Computed values

r²SCAN gives Ni1 Pt8 Ru2 [C2/m, No. 12] a mean atoms-in-molecules (AIM) charge on Ni of 0.54 e, a mean atoms-in-molecules (AIM) charge on Ru of 0.46 e and a mean atoms-in-molecules (AIM) charge on Pt of -0.18 e. r²SCAN+U+rVV10 gives C2H14F2Fe2N2O10S2 [P-1, No. 2] a mean atoms-in-molecules (AIM) charge on F of -0.80 e. r²SCAN+rVV10 gives Cd2 Rb2 S1 Se2 [C2/m, No. 12] a mean atoms-in-molecules (AIM) charge on Rb of 0.81 e, a mean atoms-in-molecules (AIM) charge on Cd of 0.79 e, a mean atoms-in-molecules (AIM) charge on Se of -1.01 e and a mean atoms-in-molecules (AIM) charge on S of -1.18 e. r²SCAN gives YB2C [P42/mbc] a mean atoms-in-molecules (AIM) charge on Y of 1.76 e, a mean atoms-in-molecules (AIM) charge on B of 0.37 e and a mean atoms-in-molecules (AIM) charge on C of -2.51 e. r²SCAN gives Pt3 Sr2 [Immm, No. 71] a mean atoms-in-molecules (AIM) charge on Sr of 1.38 e and a mean atoms-in-molecules (AIM) charge on Pt of -0.92 e. r²SCAN gives Pt3Cu4Au [I4/mmm] a mean atoms-in-molecules (AIM) charge on Pt of -0.43 e, a mean atoms-in-molecules (AIM) charge on Cu of 0.40 e and a mean atoms-in-molecules (AIM) charge on Au of -0.30 e. r²SCAN+rVV10 gives C20H18F8I2N4O2 [P-1, No. 2] a mean atoms-in-molecules (AIM) charge on C of 0.54 e, a mean atoms-in-molecules (AIM) charge on H of 0.11 e, a mean atoms-in-molecules (AIM) charge on O of -1.26 e, a mean atoms-in-molecules (AIM) charge on N of -1.32 e, a mean atoms-in-molecules (AIM) charge on I of 0.21 e and a mean atoms-in-molecules (AIM) charge on F of -0.67 e. r²SCAN gives Ag1 Ga11 In1 [C2/m, No. 12] a mean atoms-in-molecules (AIM) charge on Ag of -0.34 e, a mean atoms-in-molecules (AIM) charge on In of 0.31 e and a mean atoms-in-molecules (AIM) charge on Ga of 0.00 e.